{"formula": "aqueous reaction Si(NH2)(OH)2-N(SiH3)2 + H3PO4 + H3O⁺ (Si–N cleavage, silicon nitride cluster model)", "case": "associative route in 1 M pre-associated etchant with 3 extra explicit solvent waters", "xc": "ωB97M-V/C-PCM//B3LYP-D4", "remark": "this method missed its lab check", "ΔG of the reactant complex vs. separated reactants (25 °C) [kJ/mol]": -12.8, "activation free energy from the separated reactants to the first transition state (Si–O bond formation) at 25 °C [kJ/mol]": 3.3, "Gibbs free energy at 25 °C of adduct intermediate Int1 referenced to the infinitely separated reactants [kJ/mol]": -24.8, "ΔG(TS2, 2 H transfers) vs. separated reactants at 25 °C [kJ/mol]": 31.9, "Gibbs free energy change from the separated reactants to the second intermediate, an adduct, at 25 °C [kJ/mol]": -23.2, "ΔG(TS3, Si–N cleavage) vs. separated reactants at 25 °C [kJ/mol]": -12.9}